Computed values

[MACE-MPA-0 (machine-learned potential)] Y3AlN in Pm-3m, Sn substituting for Al, 1 in 8: substitution energy = -0.84 eV
[HSE06 hybrid DFT] tetragonal ScNbSi in I4/mmm, no. 139, V_Nb× defect, 30-atom supercell: density of states within about 0.4 eV of the Fermi level = 0.655 states/eV per atom
[GGA-PBEsol] Fe4Ir7Ni in P-3m1: elastic constant C13 = 134.2 GPa, elastic constant C33 = 544.8 GPa, elastic constant C44 = 147.2 GPa, largest spin moment on one atom = 2.297 μB, Poisson's ratio (Hill average) = 0.245
[r2SCAN meta-GGA] SrAuSi in P3m1: lattice constant a = 4.283 Å, lattice constant c = 4.634 Å
[r2SCAN meta-GGA] trigonal Ac₂PH₂Br in P3̄m1, no. 164, Te_Br defect, substitution level 1/4: substitution energy = 2.10 eV
[r2SCAN meta-GGA] orthorhombic Ru₂BC₃ in Fmm2, no. 42: transverse speed of sound in a polycrystal = 4.014 km/s, elastic Debye temperature = 640.5 K
[r2SCAN+D3(BJ)-ATM] rhombohedral SrIn₂P₂ in R3̄m, no. 166, Sn_P defect, substitution level 1/14 (remark: doubtful): substitution energy = 1.74 eV
[GGA-PBEsol] tetragonal MnAuAg in I4mm, no. 107: density of states within about 0.2 eV of the Fermi level = 0.316 states/eV per atom, mean Fermi velocity = 7.674 10⁵ m/s, spin polarisation near the Fermi level = -5.82 %, largest spin moment on one atom = 3.906 μB
[r2SCAN meta-GGA] Al4N3P in Pm, neutral F interstitial, 32-atom cell (remark: doubtful): net spin moment of the cell = 0.333 μB, largest spin moment on one atom = 0.062 μB
[r2SCAN meta-GGA] InGa2AlSe6 in C2/c, (001) surface, 9.8 Å film: electron affinity = 4.69 eV
[GGA-PBEsol] hexagonal Mg₄Pd₂GaAl in P6̄m2, no. 187, Au_Pd defect (next to 3 Al and 8 Mg), substitution level 1/8 (remark: doubtful): substitution energy = 0.30 eV
[r2SCAN meta-GGA] TaTi7Ru6Cu2 in Pmmm, middle pair: density of states within about 0.4 eV of the Fermi level = 0.515 states/eV per atom, interaction energy of the pair (negative for attraction) = 0.004 eV